Simulation summary

Compound; Space group; System; Method; Result
CaCu2O3 (calcium copper oxide); #59; H atom occupying an O lattice site (4-fold site), 4.17% H doping; r2SCAN; "lattice parameter a 4.123 Å; lattice parameter b 10.01 Å; unit cell dimension c 3.523 Å; avg. dopant–NN distance (2 neighbors) 1.625 Å; relative change in volume per atom -0.638 %"
K2SrBe2F8 (potassium strontium beryllium fluoride); #166; Al atom occupying a Be lattice site, site fraction 1/8; r2SCAN; "lattice parameter a 5.448 Å; unit cell dimension c 20.60 Å; avg. dopant–NN distance (4 neighbors) 1.704 Å; relative change in volume per atom 3.854 %"
CuRhSnSe4 (copper rhodium tin selenide); #74; Ir atom occupying a Rh lattice site, site fraction 1/4; r2SCAN; "lattice parameter a 7.573 Å; lattice parameter b 7.581 Å; unit cell dimension c 10.63 Å; avg. dopant–NN distance (6 neighbors) 2.519 Å; relative change in volume per atom 0.154 %"
molybdenum triboride (MoB3); #166; C atom occupying a B lattice site, site fraction 1/24; r2SCAN; "lattice parameter a 5.172 Å; unit cell dimension c 9.428 Å; avg. dopant–NN distance (3 neighbors) 1.646 Å; relative change in volume per atom -0.417 %"